{"compound": "ordered Zn0.2Cd0.8S", "space_group": "I-4, #82", "method": "DFT (LDA)", "remark": "doubtful: it includes the strain energy of another functional's geometry", "formation energy [eV per atom]": -0.77}
{"compound": "Ti4Fe", "space_group": "I4/m, #87", "method": "vdW-DF-cx", "remark": "doubtful: it includes the strain energy of another functional's geometry", "formation energy [eV per atom]": -0.17}
{"compound": "VNi6Si", "space_group": "P4/mmm, #123", "method": "r2SCAN+rVV10", "formation energy [eV per atom]": -0.32}
{"compound": "Mn2IrRh2PtAlGa", "space_group": "I212121", "method": "DFT-PBEsol", "formation energy [eV per atom]": -0.53}
{"compound": "ZrTaAlC", "space_group": "P63mc, #186", "method": "DFT-HSE06", "formation energy [eV per atom]": -0.75}
{"compound": "Ca2PdAl3", "space_group": "P63/mmc, #194", "method": "DFT-PBEsol", "formation energy [eV per atom]": -0.57}
{"compound": "Ta2MoGe2Si4", "space_group": "C2, #5", "method": "MACE-MPA-0 (machine-learned potential)", "formation energy [eV per atom]": -0.35}
{"compound": "Au2AgInSb", "space_group": "P3m1, #156", "method": "MACE-MPA-0 (machine-learned potential)", "remark": "doubtful: it relaxed to a cell whose proportions differ from the given one's by over 8%", "formation energy [eV per atom]": -0.06}